Ge1 Pd4 Si1 (#187) by DFT (PBE) → DOS near EF (about ±0.2 eV) 0.510 states/eV per atom
TiTaNi2Si4 (P2/m) by DFT (PBEsol) → DOS near EF (about ±0.2 eV) 0.527 states/eV per atom
Ca2FeTaO6 (P4/mmm) by DFT (PBE) (remark: doubtful: the average over energy may be far from the value at the Fermi level itself, and can even change the other way) → DOS near EF (about ±0.2 eV) 0.286 states/eV per atom, spin polarization P close to the Fermi level -48.09 %
W3Ta4 (R-3m) by optB88-vdW → DOS near EF (about ±0.2 eV) 0.901 states/eV per atom
Cu₂AgAl intermetallic (#225), at the lattice parameters of Cu₂NiAl by DFT (PBEsol) → DOS near EF (about ±0.2 eV) 0.238 states/eV per atom, Fermi-surface average of vF 13.02 10⁵ m/s
CoAuSb₄ (cobalt gold antimonide) (#12) by WC → DOS near EF (about ±0.2 eV) 0.580 states/eV per atom
C2 Mo3 N2 Nb1 (#6), -0.8% equibiaxial strain in (010) by LDA (VWN) → DOS near EF (about ±0.2 eV) 0.264 states/eV per atom
beta-nickel(II) sulfide, +1% equibiaxial strain in (0001) by DFT (PBEsol) → DOS near EF (about ±0.2 eV) 0.478 states/eV per atom, elastic strain energy 1.926 meV atom⁻¹, average in-plane normal stress (+ tensile, − compressive) 2.468 GPa
CoTe2 (P-3m1) by WC → DOS near EF (about ±0.2 eV) 0.503 states/eV per atom, Fermi-surface average of vF 5.702 10⁵ m/s
C1 Si7 (#6) by DFT (PBEsol) → DOS near EF (about ±0.2 eV) 0.095 states/eV per atom, shear modulus (VRH average) 64.77 GPa, Hill-averaged Young's modulus 161.2 GPa, νH 0.245, estimated Vickers hardness (empirical correlation) 9.780 GPa, polycrystalline longitudinal sound velocity 8.712 km/s
TaMoS2Se2 (P3m1) by DFT (LDA) → DOS near EF (about ±0.2 eV) 0.442 states/eV per atom
Hf2Zr2C3N (R-3m), +1% biaxial strain in the (0001) plane, other dimensions held by DFT (PBEsol) → DOS near EF (about ±0.2 eV) 0.155 states/eV per atom, elastic strain energy 4.504 meV atom⁻¹, average in-plane normal stress (+ tensile, − compressive) 5.951 GPa